Simulation summary

* tetragonal Au2YSi2 (I4/mmm): r2SCAN ωp 4.94 eV, r.m.s. Fermi speed 8.29 ×10⁵ m/s, resistivity–mean free path product (ρλ) 17.6 ×10⁻¹⁶ Ω m², lowest free-carrier plasma energy 4.74 eV, Drude plasma energy (maximum over directions) 5.03 eV, ρλ along the most favorable axis 16.4 ×10⁻¹⁶ Ω m²
* rhombohedral AlPtCaSr (R3m): r2SCAN+rVV10 ωp 4.09 eV, r.m.s. Fermi speed 5.31 ×10⁵ m/s, resistivity–mean free path product (ρλ) 16.8 ×10⁻¹⁶ Ω m², lowest free-carrier plasma energy 3.52 eV, Drude plasma energy (maximum over directions) 4.34 eV, ρλ along the most favorable axis 15.4 ×10⁻¹⁶ Ω m²